DFT results

PET-OMat-S (machine-learned potential) run on CaLaPdGa [F-43m] (remark: without LO-TO splitting) finished: highest optical phonon frequency at Γ = 168 cm-1
PBEsol run on CdPbAs2 [No. 122] (remark: without LO-TO splitting) finished: highest optical phonon frequency at Γ = 199 cm-1
HISS run on WNi2 [Immm] (remark: without LO-TO splitting) finished: highest optical phonon frequency at Γ = 285 cm-1
PET-OMAD-S (machine-learned potential) run on cobalt monoboride [No. 63] (remark: without LO-TO splitting) finished: highest optical phonon frequency at Γ = 708 cm-1
PBEsol run on Sc3CuGa5 [No. 189] (remark: without LO-TO splitting) finished: highest optical phonon frequency at Γ = 252 cm-1
PBEsol run on Ni2CuAl3 [Cmmm], at 5 GPa (remark: without LO-TO splitting) finished: highest optical phonon frequency at Γ = 363 cm-1
PBEsol run on ordered Rb2Te0.5Se0.5 [No. 123] (remark: without LO-TO splitting) finished: highest optical phonon frequency at Γ = 96 cm-1
PBEsol run on ordered In0.75Al0.25As0.5Sb0.5 [No. 156], +2% uniaxial strain along [0001], other dimensions held (remark: without LO-TO splitting) finished: highest optical phonon frequency at Γ = 316 cm-1
r²SCAN run on CaMgSn [No. 62] (remark: without LO-TO splitting) finished: highest optical phonon frequency at Γ = 251 cm-1
SevenNet-l3i5 (machine-learned potential) run on Ir3Zn [P4/mmm] (remark: without LO-TO splitting) finished: highest optical phonon frequency at Γ = 177 cm-1
r²SCAN run on V4FeNi [No. 123] (remark: doubtful; without LO-TO splitting) finished: highest optical phonon frequency at Γ = 312 cm-1
LDA run on Zr2TiPt [No. 123] (remark: without LO-TO splitting) finished: highest optical phonon frequency at Γ = 245 cm-1